First-principles data

Crystal; Space group; System; Functional; Result; lab value
HfZrSnS3Se3; Cm; with the lattice vectors of HfZrTiS3Se3; r2SCAN+D3(BJ); computed minimum direct band gap 1.006 eV; -
Cd3Hg2Zn3S8; P3m1; -; r2SCAN meta-GGA; computed minimum direct band gap 0.983 eV; -
PbLaZnNbO6; R3; -; WC; computed minimum direct band gap 3.137 eV; -
orthorhombic molybdenum(VI) fluoride; -; +0.75% strain applied along the [001] axis; HSE06+D3(BJ); computed minimum direct band gap 5.785 eV; -
ZrPtS4; P2/m; +0.5% strain applied along the [001] axis; GW (G0W0 from HSE06); computed minimum direct band gap 2.150 eV; -
InGaP2; P3m1; +3% biaxial strain in the (0001) plane; HSE06 hybrid DFT; "computed minimum direct band gap 0.978 eV; harmonic mean of the directional hole effective masses 0.249 mₑ"; unstrained Ga0.5In0.5P (alloy, F-43m): band gap = 1.9 eV (298 K, direct, random alloy (disordered Ga/In))
BaAgTeF; P4/nmm; with the lattice vectors of EuAgTeF; r2SCANh; computed minimum direct band gap 2.603 eV; -
CaSn4Se5; R-3m; +1.2% shear strain between [0001] and [11-20]; HSE06 hybrid DFT; "computed minimum direct band gap 0.220 eV; strain energy 0.233 meV/atom; shearing stress 0.548 GPa"; -
CaSnCl4; C2/m; -; HSE06 hybrid DFT; computed minimum direct band gap 3.956 eV; -
HgAlInSe2Te2; C2; -; r2SCAN meta-GGA; computed minimum direct band gap 1.244 eV; -
3R-copper aluminum dioxide; -; +1% strain applied along the [1-100] axis; GGA-PBEsol; computed minimum direct band gap 2.480 eV; -
Mg2ZnO3; P-3m1; -; GGA-PBEsol; computed minimum direct band gap 3.128 eV; -